Relaxed structures from a DFT study of these cases:
- Au on Si's site with added H near the interface of SiO2 on Si(001)
- Au on Si's site near the interface of SiO2 on Si(001)

They can include metastable forms and reference structures, such as a clean host or a free molecule. Learned potentials proposed many of the starting structures, and made any amorphous part.

A periodic cell (AuH7O86Si165, charge -2), relaxed in HSE06:
259
Lattice="12.1738 0 0 0 12.1738 0 -0.3008 0.1299 29.8115" pbc="T T T"
O 0.966 8.332 0.029
O 5.979 6.08 0.127
Si 9.365 11.263 0.139
O 3.819 1.382 0.241
Si 2.461 8.955 0.425
O 10.434 10.123 0.517
Si 2.268 0.926 0.573
Si 5.296 1.919 0.723
Si 4.49 5.561 0.656
Si 7.462 6.625 0.704
Si 11.725 7.689 0.662
Si 7.125 10.571 0.662
Si 11.91 3.916 0.771
Si 9.563 3.302 0.934
O 9.86 0.343 1.009
Si 2.325 10.984 1.706
Si 3.52 7.345 1.842
Si 6.117 0.081 1.953
Si 1.121 2.438 1.976
Si 12.103 5.879 2.01
Si 7.206 8.594 1.961
Si 10.914 9.442 1.953
Si 4.824 3.741 2.083
Si 8.416 4.981 2.067
Si 9.66 1.405 2.243
Si 0.522 10.418 3.192
Si 4.174 11.563 3.167
Si 2.924 3.147 3.335
Si 1.769 6.646 3.281
Si 5.324 8.014 3.262
Si 6.642 4.29 3.428
Si 10.252 5.563 3.414
Si 9.044 9.092 3.352
Si 7.807 0.691 3.457
Si 11.585 1.78 3.465
Si 3.546 1.225 4.578
Si 1.129 8.551 4.567
Si 4.745 9.809 4.646
Si 10.881 3.679 4.706
Si 2.369 4.921 4.742
Si 5.991 6.183 4.66
Si 8.44 10.959 4.684
Si -0.048 12.111 4.744
Si 7.206 2.489 4.803
Si 9.655 7.348 4.786
Si 1.782 0.614 6.034
Si 5.332 1.846 6.031
Si 11.526 7.974 6.042
Si 2.93 9.158 5.996
Si 6.587 10.376 6.02
Si 9.068 3.074 6.088
Si 0.522 4.308 6.061
Si 4.203 5.534 6.06
Si 7.799 6.739 6.074
Si 10.258 11.55 6.057
Si 5.985 0.034 7.383
Si 9.665 1.222 7.398
Si 1.143 2.458 7.382
Si 4.774 3.679 7.4
Si 8.432 4.903 7.42
Si -0.071 6.135 7.407
Si 3.563 7.356 7.399
Si 7.191 8.568 7.41
Si 10.881 9.76 7.436
Si 2.357 10.971 7.397
Si 7.82 0.646 8.742
Si 11.485 1.848 8.738
Si 2.95 3.091 8.76
Si 6.605 4.276 8.766
Si 10.269 5.52 8.756
Si 1.751 6.723 8.768
Si 5.387 7.942 8.78
Si 9.026 9.15 8.764
Si 0.535 10.391 8.778
Si 4.178 11.588 8.751
Si -0.069 0.06 10.125
Si 3.553 1.251 10.102
Si 7.231 2.463 10.128
Si 10.898 3.677 10.097
Si 2.361 4.9 10.143
Si 5.977 6.089 10.139
Si 9.622 7.317 10.117
Si 1.124 8.546 10.112
Si 4.783 9.781 10.112
Si 8.437 11.004 10.099
Si 11.46 7.889 11.438
Si 2.978 9.112 11.441
Si 1.743 0.67 11.507
Si 5.379 1.859 11.455
Si 9.064 3.115 11.472
Si 0.529 4.287 11.477
Si 4.163 5.528 11.537
Si 7.815 6.675 11.5
Si 6.617 10.393 11.457
Si 10.262 11.63 11.456
Si 10.847 9.754 12.737
Si 9.689 1.306 12.825
Si -0.009 6.116 12.789
Si 7.222 8.552 12.783
Si 2.336 10.939 12.752
Si 5.992 12.223 12.815
Si 1.186 2.506 12.911
Si 4.769 3.646 12.856
Si 8.429 4.87 12.932
Si 3.512 7.352 12.884
Si 7.82 0.763 14.143
Si 10.373 5.539 14.13
Si 5.392 7.966 14.111
Si 9.021 9.21 14.099
Si 0.488 10.339 14.074
Si 4.148 11.513 14.112
Si 11.498 1.915 14.231
Si 3.048 3.004 14.333
Si 6.553 4.226 14.263
Au 1.767 6.688 14.323
Si 9.767 7.432 15.426
Si 8.362 11.075 15.4
Si -0.103 12.141 15.423
Si 5.98 6.17 15.472
H 0.582 7.025 15.51
Si 4.766 9.737 15.515
Si 3.601 1.067 15.582
Si 10.974 3.768 15.61
Si 0.988 8.68 15.647
Si 7.158 2.409 15.736
Si 2.59 4.852 15.675
Si 7.965 6.607 16.596
Si 6.425 10.91 16.731
Si 10.238 11.476 16.723
Si 1.805 0.092 16.796
Si 8.932 3.585 16.843
Si 2.833 9.371 16.834
Si 5.537 1.032 16.965
Si 0.756 4.314 16.953
Si 11.209 8.583 16.951
O 8.335 5.091 17.098
Si 4.397 5.493 17.066
O 10.569 10.017 17.399
O 2.434 10.867 17.379
O 0.395 5.759 17.637
H 9.979 0.275 17.819
H 5.091 4.435 17.87
O 7.837 7.623 17.878
O 3.103 8.403 18.147
O 6.876 10.155 18.139
O 1.26 0.782 18.173
O 0.976 3.364 18.289
O 9.245 3.131 18.398
O 11.326 7.86 18.419
Si 4.178 7.276 18.624
Si 11.704 6.359 18.837
Si 7.032 8.677 18.777
Si 1.571 2.087 19.049
O 10.363 5.496 19.047
O 5.552 8.075 18.996
Si 4.6 1.333 19.175
O 3.186 2.169 19.248
Si 9.677 4.148 19.582
O 4.334 12.023 19.831
O 3.731 6.718 20.125
O 5.619 2.115 20.18
O 0.41 6.353 20.181
O 7.849 8.832 20.17
O 0.785 1.918 20.468
O 10.754 3.386 20.486
O 8.409 4.6 20.459
H 2.138 10.993 20.604
O 6.09 5.732 20.812
O 7.987 1.458 21.104
H 2.418 7.937 21.065
Si 3.466 11.391 21.059
O 10.579 0.859 21.163
Si 11.535 2.178 21.174
O 8.71 11.143 21.151
Si 4.71 6.357 21.372
Si 6.531 2.021 21.501
Si 7.272 4.906 21.527
Si 8.121 9.684 21.506
Si 9.1 0.436 21.667
Si 0.55 6.957 21.653
O 1.746 8.034 21.748
O 4.215 10.111 21.709
O 6.702 3.507 22.114
O 11.35 7.677 22.079
O 3.332 0.343 22.226
O 5.044 7.689 22.218
O 4.016 5.23 22.303
O 6.728 9.785 22.309
O 9.194 9.015 22.495
O 5.843 1.079 22.641
O 0.785 5.692 22.638
Si 5.238 9.245 22.588
O 11.773 2.642 22.712
O 7.776 5.8 22.785
Si 4.322 1.135 23.212
O 3.883 2.683 23.19
O 9.982 4.571 23.219
Si 10.385 8.239 23.22
O 9.027 0.53 23.287
Si 3.882 4.238 23.566
Si 11.014 3.503 23.844
Si 8.96 5.64 23.868
O 9.731 7.036 24.094
Si 1.083 5.312 24.163
O 11.252 9.159 24.24
O 5.001 9.418 24.194
O 2.471 4.527 24.281
O 11.296 0.237 24.489
Si 9.848 0.937 24.603
O 4.234 0.46 24.693
O -0.069 4.312 24.721
O 5.046 4.522 24.664
O 10.112 2.522 24.754
O 1.137 6.665 25.03
O 1.69 11.995 24.983
O 4.801 7.055 25.163
O 8.413 5.113 25.288
Si 5.432 8.51 25.463
O 7.055 8.503 25.638
Si 0.217 12.154 25.631
Si 11.17 9.372 25.848
Si 3.082 12.279 25.771
O 9.069 0.457 25.912
Si 4.947 5.609 25.857
O 9.585 9.415 26.137
O -0.249 10.743 26.313
Si 1.123 7.37 26.476
O 2.259 8.521 26.509
O 0.318 1.305 26.598
O 11.87 8.13 26.634
O 2.908 1.391 26.747
O 6.284 5.729 26.739
Si 8.067 9.27 26.65
O 3.299 11.006 26.736
Si 7.758 5.077 26.756
O 3.688 5.219 26.769
O 7.464 10.763 26.83
O 4.807 8.988 26.883
O 7.468 3.56 27.21
Si 8.289 12.104 27.202
Si 3.313 9.482 27.266
Si 1.562 1.923 27.483
O 1.756 3.544 27.634
O 1.4 6.199 27.579
O 7.291 1.049 27.775
Si 2.489 5 27.818
O 8.721 5.893 27.774
O 8.155 8.479 28.052
Si 7.293 2.525 28.432
O 9.325 11.725 28.38
Si 8.731 7.16 28.819
O 1.282 1.213 28.909
O 3.004 9.387 28.851
H -0.174 4.277 29.17
H 6.045 10.488 29.226
O 5.897 2.597 29.26
O 3.171 5.171 29.275
O 10.258 7.436 29.347
O 8.558 2.826 29.378

A periodic cell (AuH7O86Si165, charge -2), relaxed in HSE06:
259
Lattice="12.1738 0 0 0 12.1738 0 -0.3008 0.1299 29.8115" pbc="T T T"
O 0.966 8.328 0.024
O 5.979 6.074 0.124
Si 9.362 11.259 0.134
O 3.818 1.377 0.237
Si 2.46 8.951 0.419
O 10.43 10.116 0.51
Si 2.267 0.922 0.568
Si 5.295 1.914 0.719
Si 4.49 5.555 0.652
Si 7.462 6.618 0.702
Si 11.724 7.684 0.657
Si 7.123 10.566 0.657
Si 11.907 3.91 0.768
Si 9.561 3.295 0.931
O 9.859 0.336 1.008
Si 2.323 10.979 1.7
Si 3.518 7.34 1.835
Si 6.115 0.075 1.948
Si 10.911 9.437 1.947
Si 1.119 2.432 1.972
Si 12.099 5.874 2.006
Si 7.204 8.588 1.955
Si 4.823 3.735 2.079
Si 8.413 4.972 2.066
Si 9.658 1.399 2.24
Si 0.52 10.413 3.185
Si 4.171 11.557 3.161
Si 2.922 3.142 3.33
Si 1.766 6.641 3.276
Si 5.322 8.008 3.256
Si 9.041 9.086 3.348
Si 6.639 4.282 3.428
Si 10.249 5.557 3.411
Si 7.805 0.685 3.453
Si 11.583 1.775 3.462
Si 3.545 1.219 4.572
Si 1.125 8.546 4.561
Si 4.742 9.802 4.64
Si 10.877 3.673 4.703
Si 2.365 4.916 4.737
Si 5.987 6.177 4.655
Si 8.436 10.952 4.679
Si 12.124 12.105 4.738
Si 7.201 2.478 4.803
Si 9.651 7.343 4.783
Si 1.781 0.608 6.027
Si 5.328 1.831 6.033
Si 11.523 7.969 6.037
Si 2.926 9.153 5.989
Si 6.582 10.368 6.015
Si 9.064 3.067 6.085
Si 0.519 4.302 6.057
Si 4.2 5.529 6.054
Si 7.793 6.734 6.072
Si 10.256 11.542 6.05
Si 9.66 1.212 7.391
Si 1.14 2.451 7.375
Si 4.772 3.672 7.391
Si 8.426 4.897 7.417
Si -0.074 6.13 7.402
Si 3.558 7.35 7.393
Si 7.184 8.563 7.408
Si 10.877 9.754 7.432
Si 2.354 10.966 7.391
Si 5.976 12.189 7.388
Si 7.816 0.633 8.735
Si 11.481 1.838 8.729
Si 2.951 3.081 8.748
Si 6.598 4.269 8.762
Si 10.264 5.517 8.751
Si 1.748 6.718 8.762
Si 5.379 7.936 8.778
Si 9.02 9.147 8.759
Si 0.532 10.391 8.77
Si 4.166 11.565 8.762
Si -0.072 0.057 10.122
Si 3.553 1.245 10.096
Si 7.228 2.451 10.116
Si 10.892 3.668 10.083
Si 2.365 4.891 10.129
Si 5.967 6.083 10.134
Si 9.612 7.314 10.111
Si 1.121 8.546 10.102
Si 4.765 9.756 10.134
Si 8.434 10.996 10.102
Si 5.384 1.846 11.447
Si 11.45 7.914 11.419
Si 1.744 0.671 11.499
Si 9.059 3.103 11.459
Si 0.532 4.273 11.452
Si 4.156 5.516 11.539
Si 7.803 6.671 11.491
Si 2.951 9.086 11.474
Si 6.61 10.386 11.458
Si 10.262 11.625 11.459
Si -0.034 6.115 12.73
Si 9.694 1.306 12.822
Si 4.781 3.634 12.846
Si 7.192 8.538 12.782
Si 10.853 9.762 12.753
Si 2.327 10.946 12.754
Si 5.994 12.217 12.818
Si 1.19 2.507 12.905
Si 8.419 4.858 12.909
Si 3.448 7.294 12.926
Si 7.83 0.755 14.142
Si 10.358 5.533 14.096
Si 5.357 7.951 14.121
Si 9.007 9.195 14.092
Si 0.5 10.354 14.099
Si 4.148 11.507 14.112
Si 11.502 1.929 14.229
Si 3.066 2.989 14.32
Si 6.56 4.219 14.26
Au 1.665 6.625 14.358
H 0.403 6.19 15.264
Si 9.784 7.418 15.402
Si 8.379 11.066 15.398
Si -0.089 12.167 15.42
Si 6 6.168 15.47
Si 4.772 9.74 15.524
Si 3.61 1.063 15.585
Si 10.986 3.789 15.597
Si 1.066 8.633 15.572
Si 7.174 2.405 15.733
Si 2.637 4.833 15.674
Si 7.987 6.609 16.591
Si 6.443 10.91 16.725
Si 10.271 11.449 16.708
Si 1.811 0.094 16.807
Si 8.949 3.59 16.838
Si 2.825 9.393 16.828
Si 0.786 4.309 16.949
Si 11.294 8.537 16.877
Si 5.551 1.029 16.961
O 8.341 5.091 17.101
Si 4.423 5.505 17.069
O 10.652 9.976 17.314
O 2.464 10.888 17.402
O 0.466 5.74 17.668
H 9.998 0.198 17.843
H 5.097 4.436 17.874
O 7.85 7.628 17.868
O 3.107 8.416 18.142
O 6.893 10.158 18.136
O 1.256 0.767 18.188
O 0.997 3.341 18.27
O 9.271 3.135 18.391
O 11.372 7.847 18.366
Si 4.181 7.294 18.619
Si 11.742 6.36 18.829
Si 7.045 8.679 18.771
O 10.398 5.496 19.03
O 5.563 8.081 18.988
Si 1.581 2.074 19.052
Si 4.615 1.325 19.172
O 3.196 2.153 19.247
Si 9.699 4.157 19.572
O 4.36 12.016 19.833
O 3.74 6.727 20.119
O 5.629 2.117 20.175
O 0.423 6.377 20.188
O 7.86 8.831 20.166
O 8.428 4.618 20.441
O 0.797 1.928 20.474
O 10.765 3.393 20.489
H 2.148 11.004 20.591
O 6.099 5.732 20.801
O 7.994 1.451 21.094
H 2.418 7.964 21.085
O 8.728 11.139 21.148
Si 3.477 11.39 21.054
O 10.589 0.863 21.158
Si 11.544 2.182 21.175
Si 4.72 6.359 21.362
Si 6.543 2.022 21.494
Si 7.287 4.912 21.512
Si 8.126 9.685 21.502
Si 9.111 0.435 21.66
Si 0.554 6.969 21.663
O 4.21 10.102 21.707
O 1.755 8.039 21.778
O 6.725 3.51 22.1
O 11.351 7.689 22.081
O 3.345 0.342 22.22
O 5.06 7.687 22.213
O 4.023 5.231 22.292
O 6.729 9.797 22.295
O 9.186 9.012 22.503
O 5.853 1.088 22.639
O 0.776 5.696 22.641
Si 5.244 9.245 22.582
O 11.777 2.641 22.715
O 7.787 5.805 22.773
Si 4.33 1.139 23.207
O 3.887 2.686 23.181
O 9.986 4.568 23.221
Si 10.384 8.241 23.223
O 9.033 0.533 23.28
Si 3.885 4.241 23.555
Si 11.018 3.501 23.847
Si 8.963 5.64 23.864
O 9.737 7.034 24.097
Si 1.084 5.313 24.163
O 11.249 9.163 24.244
O 5.011 9.418 24.188
O 2.473 4.53 24.269
O 11.298 0.233 24.486
Si 9.851 0.935 24.599
O 4.238 0.465 24.689
O -0.064 4.31 24.724
O 5.047 4.524 24.657
O 10.117 2.518 24.757
O 1.139 6.663 25.032
O 1.692 11.994 24.98
O 4.801 7.055 25.159
O 8.406 5.113 25.28
Si 5.436 8.509 25.459
O 7.058 8.498 25.637
Si 0.22 12.152 25.628
Si 3.085 12.281 25.765
O 9.068 0.451 25.906
Si 4.946 5.609 25.851
Si 11.172 9.373 25.852
O 9.587 9.414 26.145
O -0.246 10.743 26.314
Si 1.126 7.371 26.476
O 2.261 8.521 26.506
O 0.319 1.305 26.593
O 11.873 8.13 26.636
O 2.909 1.391 26.744
Si 7.755 5.075 26.75
O 6.281 5.726 26.737
Si 8.067 9.267 26.651
O 3.304 11.007 26.731
O 3.685 5.218 26.762
O 7.463 10.76 26.829
O 4.81 8.989 26.878
O 7.467 3.558 27.207
Si 8.288 12.101 27.197
Si 3.316 9.483 27.261
Si 1.562 1.922 27.478
O 1.755 3.543 27.63
O 1.402 6.201 27.58
O 7.289 1.047 27.768
Si 2.49 4.998 27.814
O 8.719 5.891 27.767
O 8.151 8.475 28.053
Si 7.292 2.522 28.427
O 9.323 11.725 28.376
Si 8.729 7.156 28.816
O 3.005 9.387 28.846
O 1.282 1.212 28.904
H -0.177 4.272 29.166
H 6.043 10.483 29.221
O 5.895 2.593 29.256
O 3.174 5.165 29.27
O 10.258 7.431 29.342
O 8.556 2.821 29.374

A periodic cell (AuH7O86Si165, charge +2), relaxed in HSE06:
259
Lattice="12.1738 0 0 0 12.1738 0 -0.3008 0.1299 29.8115" pbc="T T T"
O 0.984 8.319 0.039
O 5.992 6.069 0.138
Si 9.387 11.25 0.12
O 3.837 1.365 0.262
Si 2.478 8.944 0.412
O 10.44 10.093 0.507
Si 2.283 0.916 0.556
Si 4.501 5.549 0.641
Si 11.741 7.671 0.645
Si 7.144 10.559 0.641
Si 5.317 1.905 0.714
Si 7.481 6.613 0.686
Si 11.921 3.9 0.76
Si 9.575 3.28 0.918
O 9.888 0.302 1.033
Si 2.342 10.972 1.7
Si 3.536 7.334 1.838
Si 6.136 0.062 1.943
Si 7.221 8.585 1.948
Si 10.923 9.424 1.938
Si 1.132 2.424 1.968
Si 12.117 5.862 2.004
Si 4.838 3.729 2.078
Si 8.429 4.961 2.057
Si 9.675 1.386 2.234
Si 5.343 7.999 3.249
Si 0.535 10.402 3.173
Si 4.194 11.545 3.155
Si 2.938 3.131 3.322
Si 1.784 6.629 3.268
Si 9.055 9.082 3.343
Si 7.82 0.675 3.449
Si 6.656 4.271 3.423
Si 10.263 5.546 3.4
Si 11.6 1.767 3.457
Si 3.565 1.207 4.564
Si 6.004 6.168 4.649
Si 1.143 8.537 4.55
Si 4.768 9.792 4.64
Si 10.894 3.663 4.693
Si 2.379 4.904 4.731
Si 8.458 10.949 4.684
Si -0.034 12.091 4.729
Si 7.218 2.465 4.801
Si 9.665 7.333 4.77
Si 1.794 0.595 6.011
Si 5.342 1.816 6.027
Si 0.532 4.291 6.045
Si 4.217 5.511 6.042
Si 11.536 7.961 6.019
Si 2.945 9.142 5.976
Si 6.608 10.361 6.02
Si 9.087 3.057 6.075
Si 7.813 6.725 6.064
Si 10.276 11.546 6.051
Si 9.681 1.217 7.403
Si 1.152 2.435 7.358
Si 4.79 3.657 7.381
Si 8.448 4.885 7.401
Si -0.063 6.123 7.383
Si 3.579 7.337 7.375
Si 7.214 8.547 7.412
Si 10.89 9.742 7.419
Si 2.37 10.953 7.377
Si 5.994 12.179 7.394
Si 7.832 0.633 8.735
Si 11.509 1.843 8.74
Si 2.964 3.045 8.722
Si 6.629 4.244 8.74
Si 10.286 5.512 8.743
Si 1.763 6.705 8.734
Si 0.537 10.398 8.745
Si 5.396 7.924 8.765
Si 9.053 9.147 8.772
Si 4.167 11.557 8.755
Si 3.561 1.227 10.096
Si 7.251 2.451 10.119
Si 10.899 3.683 10.096
Si 2.382 4.867 10.078
Si 6.031 6.07 10.092
Si 9.622 7.284 10.121
Si 1.128 8.535 10.059
Si 4.786 9.737 10.125
Si 8.432 10.991 10.098
Si -0.073 12.215 10.12
Si 5.4 1.826 11.432
Si 4.221 5.415 11.444
Si 11.48 7.965 11.424
Si 2.916 9.117 11.446
Si 10.244 11.641 11.449
Si 1.741 0.644 11.488
Si 9.082 3.108 11.477
Si 0.597 4.246 11.46
Si 7.819 6.669 11.519
Si 6.603 10.389 11.46
Si -0.08 6.09 12.7
Si 3.599 7.234 12.744
Si 10.771 9.765 12.748
Si 9.679 1.302 12.833
Si 4.846 3.615 12.836
Si 7.158 8.538 12.777
Si 2.307 10.933 12.785
Si 5.983 12.214 12.817
Si 1.181 2.46 12.91
Si 8.479 4.874 12.928
Si 7.803 0.767 14.143
Si 8.947 9.203 14.127
Si 0.419 10.353 14.066
Si 4.119 11.561 14.121
Si 11.485 1.9 14.242
Si 10.405 5.566 14.236
Au 1.784 6.84 14.226
Si 5.336 7.961 14.176
Si 3.065 3.028 14.263
Si 6.601 4.221 14.287
Si 8.324 11.087 15.407
Si 5.987 6.161 15.478
H 0.553 7.256 15.507
Si 9.728 7.464 15.473
Si 4.729 9.783 15.532
Si -0.154 12.132 15.47
Si 3.583 1.108 15.622
Si 2.565 4.892 15.597
Si 10.931 3.732 15.652
Si 7.144 2.388 15.756
Si 0.833 8.789 15.79
Si 7.942 6.609 16.653
Si 1.761 0.133 16.809
Si 6.406 10.931 16.759
Si 10.157 11.519 16.774
Si 8.882 3.567 16.893
Si 0.672 4.406 16.939
Si 2.829 9.385 16.874
Si 5.517 1.049 17.008
Si 4.344 5.596 17.031
O 8.281 5.076 17.093
Si 11.057 8.635 17.09
O 2.349 10.87 17.345
O 10.44 10.072 17.502
O 0.359 5.859 17.597
H 4.792 4.333 17.69
H 9.895 0.369 17.816
O 7.832 7.643 17.898
O 6.868 10.166 18.137
O 1.236 0.851 18.161
O 1.121 3.437 18.167
O 3.066 8.415 18.167
O 9.206 3.119 18.425
O 11.245 7.881 18.506
Si 4.153 7.31 18.686
Si 7.027 8.7 18.816
Si 11.668 6.369 18.873
Si 1.596 2.153 19.038
O 10.352 5.459 18.961
O 5.536 8.098 18.955
Si 4.597 1.33 19.231
O 3.207 2.202 19.222
Si 9.653 4.154 19.605
O 4.287 12.014 19.813
O 3.726 6.717 20.144
O 5.64 2.101 20.188
O 0.393 6.324 20.184
O 7.842 8.854 20.185
O 0.784 2.033 20.423
O 8.392 4.655 20.439
O 10.755 3.422 20.48
H 2.117 11.002 20.639
O 6.075 5.737 20.807
O 10.602 0.886 21.125
O 8.011 1.47 21.091
H 2.416 7.954 21.105
O 8.734 11.156 21.133
Si 3.45 11.392 21.092
Si 11.537 2.215 21.181
Si 4.712 6.358 21.414
Si 6.56 2.018 21.522
Si 7.264 4.926 21.54
Si 8.13 9.713 21.533
Si 9.129 0.448 21.661
Si 0.533 6.956 21.668
O 1.685 8.08 21.713
O 4.213 10.111 21.709
O 6.718 3.514 22.105
O 11.313 7.645 22.064
O 3.354 0.368 22.223
O 5.051 7.711 22.207
O 4.01 5.239 22.327
O 6.725 9.82 22.304
O 9.197 9.027 22.503
O 5.866 1.073 22.644
O 0.819 5.699 22.637
Si 5.244 9.265 22.608
O 11.777 2.668 22.708
O 7.769 5.821 22.785
Si 4.347 1.142 23.231
O 3.917 2.689 23.183
O 9.97 4.575 23.208
Si 10.383 8.235 23.23
O 9.059 0.542 23.272
Si 3.886 4.234 23.593
Si 11.008 3.52 23.852
Si 8.954 5.645 23.874
O 9.722 7.04 24.103
Si 1.095 5.316 24.174
O 11.275 9.146 24.23
O 5.013 9.424 24.206
O 2.466 4.501 24.291
O 11.318 0.247 24.48
Si 9.869 0.94 24.603
O 4.256 0.458 24.7
O -0.079 4.338 24.72
O 5.054 4.524 24.678
O 10.118 2.527 24.754
O 1.166 6.67 25.031
O 1.713 11.997 24.981
O 4.82 7.056 25.164
O 8.404 5.104 25.282
Si 5.45 8.508 25.474
O 7.073 8.497 25.635
Si 0.237 12.153 25.623
Si 11.191 9.371 25.84
Si 3.1 12.279 25.778
O 9.077 0.45 25.9
Si 4.959 5.615 25.87
O 9.604 9.413 26.124
O -0.232 10.742 26.3
Si 1.138 7.373 26.48
O 2.275 8.521 26.522
O 0.332 1.303 26.595
O 11.884 8.13 26.634
Si 8.09 9.263 26.642
O 3.317 11.009 26.748
O 2.926 1.395 26.752
Si 7.763 5.065 26.754
O 3.696 5.228 26.778
O 6.293 5.726 26.759
O 7.483 10.751 26.841
O 4.827 8.986 26.894
O 7.477 3.548 27.209
Si 8.305 12.096 27.192
Si 3.332 9.484 27.265
Si 1.573 1.925 27.471
O 1.761 3.544 27.64
O 1.405 6.202 27.588
O 7.3 1.031 27.779
Si 2.492 5 27.814
O 8.738 5.87 27.774
O 8.184 8.469 28.048
Si 7.305 2.509 28.419
O 9.348 11.732 28.375
Si 8.752 7.145 28.797
O 1.296 1.216 28.907
O 3.027 9.386 28.859
H -0.15 4.262 29.164
H 6.041 10.47 29.223
O 5.916 2.588 29.267
O 3.174 5.163 29.283
O 10.276 7.408 29.349
O 8.57 2.802 29.378
